Simulation summary

## InSn2, (001) film, roughly 7 Å in thickness, outermost Sn sites occupied by Si
PBEsol+SOC results
remark: doubtful
D(E) averaged from about 0.2 eV below to about 0.2 eV above EF: 0.421 states/eV per atom

## (010) YIrSi surface (Pnma), 8.4 Å thin film
r2SCAN results
D(E) averaged from about 0.2 eV below to about 0.2 eV above EF: 0.520 states/eV per atom